Simulation summary

Crystal	Space group	System	Method	Result
HgZn3S4	P3m1	neutral Hg-on-Zn antisite (site 1 of 6), 48-atom cell, from the pure elements	PET-OMat-S (machine-learned potential)	E_f 1.42 eV
LaO3Y	P3m1, no. 156	neutral lanthanum-on-yttrium antisite defect, cell size N_atoms = 30	HSE06	calculated largest E_g near the Fermi energy 5.587 eV; calculated energy gap between occupied and unoccupied states 5.587 eV
HfNNbO3	P2_1, no. 4	-	r2SCAN	unit-cell edge length a 5.045 angstrom; unit cell dimension b 5.079 angstrom; c-axis length 5.282 angstrom; mass density 8.287 g cm⁻³; average nearest-neighbor distance 2.011 angstrom; β angle of the conventional unit cell 99.16 deg
ilmenite MgO3Sn	-	(11-20)-oriented surface, film thickness 10.5 Å	PBE+D3	ionisation energy 6.78 eV